PBEsol run on RbBaSrO6Br (R3m) finished: energy of formation = -1.4 eV per atom
HSE06 run on Ni2NbMg (No. 123) finished: energy of formation = -0.1 eV per atom
r2SCAN run on Fe2Co (Cmmm) finished: energy of formation = -0.2 eV per atom
PET-MAD-S 1.6 (machine-learned potential) run on LiYCaS3 (No. 12) finished: energy of formation = -2.2 eV per atom